DFT results

With LDA, we obtain for CuZnSi2O6 [P3m1] (remark: doubtful: it includes the strain energy of another functional's geometry) an energy of formation of -1.79 eV per atom. Calculations on LuWF6 [#225] with PBEsol (remark: doubtful: two programs disagree under PBEsol) yield a lowest optical phonon at the zone centre (negative if imaginary) of 47.61 cm⁻¹. Calculations on Hf2Mn [#12] with PBEsol yield a density of states within about 0.2 eV of the Fermi level of 1.233 states/eV per atom, a shear modulus (Hill average) of 38.24 GPa, a Young's modulus (Hill average) of 104.8 GPa, a Poisson's ratio (Hill average) of 0.370, a longitudinal speed of sound in a polycrystal of 3.777 km/s and a transverse speed of sound in a polycrystal of 1.718 km/s. With r2SCAN, we obtain for Mg4Pt3Zn [P4/mmm] a density of states within about 0.2 eV of the Fermi level of 0.263 states/eV per atom.